Computed values

Formula; Space group; Case; Functional; Remark; Result
CaZrIr4Si4; P4/mmm; Ru replacing Ir (Ru_Ir), 1 in 12; DFT-PBEsol; -; electronic DOS in a window of about ±0.4 eV centered on the Fermi energy 0.328 states/eV per atom
Ti3VC2P2; P3m1; -; DFT-r2SCAN; -; electronic DOS in a window of about ±0.4 eV centered on the Fermi energy 0.437 states/eV per atom
Ba2Au6Tl5In; Pm; -; r2SCAN+D3(BJ)-ATM; -; "electronic DOS in a window of about ±0.4 eV centered on the Fermi energy 0.375 states/eV per atom; mixing enthalpy with respect to Pmmn BaAu3In3 and Pmmn BaAu3Tl3 0.765 meV per atom"
Hf2ZrAl; P4/mmm; Pb replacing Al (Pb_Al), 1 in 8; DFT-r2SCAN; -; electronic DOS in a window of about ±0.4 eV centered on the Fermi energy 0.815 states/eV per atom
Ti6MnP2; P31m; vanadium replacing Ti (12-fold site), 1 in 18; DFT-PBEsol; -; electronic DOS in a window of about ±0.4 eV centered on the Fermi energy 0.964 states/eV per atom
Sr2IrZn; R3m; Zr replacing Sr (Zr_Sr) (site 1 of 2), 1 in 14; DFT-HSE06; -; electronic DOS in a window of about ±0.4 eV centered on the Fermi energy 0.513 states/eV per atom
Mo10B4AsP; I422; -; DFT-HSE06; -; "electronic DOS in a window of about ±0.4 eV centered on the Fermi energy 0.519 states/eV per atom; mixing enthalpy with respect to I4/mcm Mo5B2P and I4/mcm Mo5B2As 1.206 meV per atom"
YZn12; C2/m; -; DFT-HSE06; -; electronic DOS in a window of about ±0.4 eV centered on the Fermi energy 0.189 states/eV per atom
Sc2ZrGaN; P4/mmm; neutral Zr interstitial, 30-atom cell; mBEEF; -; electronic DOS in a window of about ±0.4 eV centered on the Fermi energy 0.512 states/eV per atom
Ca4Al3Si; Pmm2; As substituting for Si, 1 in 4; DFT-r2SCAN; -; electronic DOS in a window of about ±0.4 eV centered on the Fermi energy 0.514 states/eV per atom
Mg2VO4; Fd-3m; Al substituting for Mg, 1 in 8; DFT-r2SCAN; -; "electronic DOS in a window of about ±0.4 eV centered on the Fermi energy 0.247 states/eV per atom; spin polarization P close to the Fermi level 100 %; net spin magnetic moment per cell 5 μB; highest spin moment of any atom 1.189 μB"
NbRu5NiAl5; I-4m2; -; DFT-PBEsol; -; electronic DOS in a window of about ±0.4 eV centered on the Fermi energy 0.471 states/eV per atom
Mg9InSn2; P4/mmm; neutral antisite In on the Sn sublattice (In_Sn), 24-atom cell; DFT-HSE06; doubtful; electronic DOS in a window of about ±0.4 eV centered on the Fermi energy 0.315 states/eV per atom
Mg14InSn; P4/mmm; -; DFT-r2SCAN; -; electronic DOS in a window of about ±0.4 eV centered on the Fermi energy 0.386 states/eV per atom
cubic perovskite strontium ferrate(IV); Pm-3m; Cd replacing Fe (Cd_Fe), 1 in 7; DFT-r2SCAN; -; "electronic DOS in a window of about ±0.4 eV centered on the Fermi energy 0.104 states/eV per atom; net spin magnetic moment per cell 22 μB; highest spin moment of any atom 3.013 μB"
TiMo3S6Se2; Pmm2; -; r2SCAN+D3(BJ); -; electronic DOS in a window of about ±0.4 eV centered on the Fermi energy 0.335 states/eV per atom
CoPtNi2Al4; P4mm; Ir replacing Co (Ir_Co), 1 in 4; DFT-PBEsol; -; "electronic DOS in a window of about ±0.4 eV centered on the Fermi energy 0.428 states/eV per atom; net spin magnetic moment per cell 0.000 μB; highest spin moment of any atom 0.000 μB"
TiMoN2; P63/mmc; -; DFT-r2SCAN; -; electronic DOS in a window of about ±0.4 eV centered on the Fermi energy 0.415 states/eV per atom
TaCr2; Fd-3m; -; LDA (VWN); -; electronic DOS in a window of about ±0.4 eV centered on the Fermi energy 1.088 states/eV per atom
La5Ag2In; I4/mcm; -; DFT (LDA); -; electronic DOS in a window of about ±0.4 eV centered on the Fermi energy 1.357 states/eV per atom
HfAg3S4; P-43m; -; r2SCAN+SOC; -; electronic DOS in a window of about ±0.4 eV centered on the Fermi energy 0.683 states/eV per atom
zirconium ruthenium phosphide (ZrRuP); P31m; -; SCAN; -; electronic DOS in a window of about ±0.4 eV centered on the Fermi energy 0.477 states/eV per atom
Zr2TiAl3; P63/mmc; neutral Zr-on-Al antisite, 36-atom cell; DFT-PBEsol; doubtful: the average over energy may be far from the value at the Fermi level itself, and can even change the other way; electronic DOS in a window of about ±0.4 eV centered on the Fermi energy 0.943 states/eV per atom
LuCuSi; P63/mmc; Y substituting for Lu, 1 in 8; DFT-PBEsol; -; electronic DOS in a window of about ±0.4 eV centered on the Fermi energy 0.398 states/eV per atom